According to DFT (r2SCAN), cubic Li<sub>4</sub>HF<sub>3</sub> (Pm-3m, no. 221) (uniaxial strain ∥ [111]: -1.5%) (remark: doubtful: two programs disagree under PBEsol) has a mean electron mass of 1.35 m_e.
According to hybrid DFT (HSE06), hexagonal Cs<sub>4</sub>K<sub>2</sub>SbP (P-6m2, no. 187) (uniaxial strain ∥ [0001]: +2%) has a mean electron mass of 0.20 m_e.
According to DFT (LDA), trigonal Ba<sub>3</sub>As<sub>2</sub>S<sub>8</sub> (P-3m1, no. 164) (-0.75% biaxial strain parallel to (0001)) has a mean electron mass of 0.37 m_e.
At the rVV10 level, monoclinic InAl<sub>3</sub>STe<sub>5</sub> (Cm, no. 8) (under an applied pressure of 4.5 GPa) (remark: doubtful) shows a mean electron mass of 0.24 m_e.
According to HSE06+D3(BJ), trigonal Zr<sub>2</sub>PtS<sub>6</sub> (P-3m1, no. 164) has a mean electron mass of 0.56 m_e.
According to r2SCAN+D3(BJ), trigonal HfZr<sub>2</sub>S<sub>4</sub>Se<sub>2</sub> (P-3m1, no. 164) has a mean electron mass of 0.60 m_e.
At the DFT (r2SCAN) level, cubic Hg<sub>4</sub>P<sub>6</sub>N<sub>12</sub>O (I-43m, no. 217) shows a mean electron mass of 0.79 m_e.
At the r2SCAN+D3(BJ) level, triclinic IBrCl<sub>2</sub> (P-1, no. 2) shows a mean electron mass of 0.60 m_e.
At the LAK level, rhombohedral Hf<sub>3</sub>ZrO<sub>8</sub> (R-3m, no. 166) shows a mean electron mass of 1.42 m_e.
At the DFT (PBEsol) level, Bi2SO5 (P1) shows a mean electron mass of 0.69 m_e.
According to r2SCAN+rVV10, monoclinic Mg<sub>2</sub>CdI<sub>6</sub> (C2/m, no. 12) has a mean electron mass of 0.82 m_e.
According to DFT (LDA), CsHgAs3O6 (R3) has a mean electron mass of 1.00 m_e.